Calculated properties

r2SCAN+rVV10 predicts that bis(cyclopentadienyl)ruthenium adsorbed on a full inhibitor layer of acetic acid (bound by AcOH + OH* → C2H3O2* + H2O; 3.4 per nm²), less one molecule per cell, on amorphous SiO2 with 4.1 OH per 100 Å² of surface (1.45 nm² cell) (remark: one patch of a glass that a learned potential made; the slab has a lower form) has a minimum H(molecule)–Si(surface) distance of 3.01 angstrom, a vertical position of the precursor's Ru atom relative to the topmost non-hydrogen atom of the unperturbed layer, positive above of 0.1 angstrom and a total Bader charge of the adsorbed molecule of 0.01 e.